First-principles data

crystal; space group; system; theory; remark; result
Mg3ZrPd4; P4/mmm, #123; neutral Zr_Pd (8-fold site), supercell of 32 atoms; GGA-PBEsol; -; density of states within about 0.4 eV of the Fermi level 0.568 states/eV per atom
NiCu6Zn; P4/mmm, #123; -; HSE; -; density of states within about 0.4 eV of the Fermi level 0.260 states/eV per atom
W2V2S5Se3; P3m1, #156; P_S (site 1 of 5), dopant: P, 20%; rVV10; -; "density of states within about 0.4 eV of the Fermi level 0.354 states/eV per atom; spin polarisation near the Fermi level -8.85 %; net spin moment of the cell 1.082 μB; largest spin moment on one atom 0.818 μB"
Pd2Si; P31m, #157; Ga_Si (site 2 of 2), substitution level 1/9; optB86b-vdW; -; density of states within about 0.4 eV of the Fermi level 0.260 states/eV per atom
AgAl4; I4/m, #87; Ni_Al (site 1 of 2), substitution level 1/32; SOGGA11; -; density of states within about 0.4 eV of the Fermi level 0.353 states/eV per atom
AgCu2I4; I-4, #82; neutral V_Cu (site 2 of 2), supercell of 35 atoms; GFN1-xTB (tight binding); -; density of states within about 0.4 eV of the Fermi level 1.466 states/eV per atom
Mn2AsSb; P-6m2; Bi substituting for Sb, 16.7% Bi; r²SCAN; -; "density of states within about 0.4 eV of the Fermi level 0.457 states/eV per atom; spin polarisation near the Fermi level -0.12 %; net spin moment of the cell 38.88 μB; largest spin moment on one atom 3.415 μB"
Zr4IrGa; I422, #97; neutral B_i, supercell of 24 atoms; r2SCAN+SOC; -; density of states within about 0.4 eV of the Fermi level 0.931 states/eV per atom
LaPd4Sn6; I-42m, #121; -; r2SCAN+D3(BJ); -; density of states within about 0.4 eV of the Fermi level 0.468 states/eV per atom
La3Pt2NiIn3; P31m, #157; neutral In_i, supercell of 27 atoms; SOGGA; doubtful: the average over energy may be far from the value at the Fermi level itself, and can even change the other way; density of states within about 0.4 eV of the Fermi level 0.582 states/eV per atom
TaNb2; Cmmm; neutral H interstitial, 24-atom cell; r2SCAN+SOC; -; density of states within about 0.4 eV of the Fermi level 1.230 states/eV per atom
TiNb3; Fm-3m; -; DFT-LDA; -; density of states within about 0.4 eV of the Fermi level 1.667 states/eV per atom